Computed values

* Ti$_4$Fe$_7$Ge$_6$ (Im$\bar{3}$m): DFT-r2SCAN magnetic moment 0.41 μB/atom
* Bi$_2$(SO$_4$)$_3$ (C2/c): DFT-r2SCAN electron mass (at 10° from c) 1.2 m_e, electron mass (along b) 1.4 m_e, electron mass (at 10° from the normal to the bc plane) 8.4 m_e
* TiPtCu2Zn (P21/m): DFT-r2SCAN electrons per atom (filled shells, Ti 3d) 3.1, band centre from the Fermi level (filled shells, Ti 3d) -2.44 eV, electrons per atom (filled shells, Pt 5d) 9.1, band centre from the Fermi level (filled shells, Pt 5d) -4.16 eV, electrons per atom (filled shells, Cu 3d) 9.7, band centre from the Fermi level (filled shells, Cu 3d) -3.23 eV
* Cs$_2$KNbTe$_4$ (I$\bar{4}$2m): r2SCAN+rVV10 hole mass (in the ab plane) 0.91 m_e, hole mass (along c) 1.4 m_e